Calculated properties

Within HSE06 hybrid DFT, Pb5HgS6 in C2/m, No. 12 (-0.8% isotropic strain within the (001) plane) is found to have a unit-cell parameter a of 7.204 Å, a b-axis lattice constant of 12.30 Å, a cell parameter along the c axis of 7.351 Å, a D_calc of 7.739 g/cc, an average nearest-neighbor distance ⟨d_NN⟩ of 2.818 Å and a shortest center-to-vertex distance in the Pb coordination polyhedron of 2.835 Å.
zirconium tritelluride in P4/mmm, No. 123 was studied in HSE06 hybrid DFT, where its computed band gap equals 0.0 eV. Measurements on ZrTe3 (monoclinic, P21/m) find a band gap of 0 eV (a metal, no gap).
NbCo in P2/m, No. 10 was studied in MACE-MPA-0 (machine-learned potential), where its enthalpy of formation equals -0.1 eV atom⁻¹.
Within HSE06 hybrid DFT, Sc4SbTe3 in Cmmm, No. 65 is found to have a D(E) averaged from about 0.4 eV below to about 0.4 eV above E_F of 0.489 states/eV per atom.